According to BLYP, VBaCl₆ (space group R-3, no. 148) (uud state) has a net spin moment of 0.04 μB per atom.